DFT results

Calculations on NF3 adsorbed on bare TiN(100) (coverage 0.86 per nm², intact) with r²SCAN+rVV10 (remark: the program warned about an electronic state; at best metastable, as a reacted form is lower in r2SCAN+rVV10) yield a shortest adsorbate–surface N–Ti distance of 2.39 Å and a largest Δr(F–N) upon adsorption of 0.007 Å. With r²SCAN+rVV10, we obtain for pyridine adsorbed on hydroxylated anatase TiO2(001), with 4.7 terminal OH per nm² (0.78 intact molecules per nm²) (remark: the real surface's reconstruction is left out) a shortest adsorbate–surface N–Ti distance of 2.35 Å.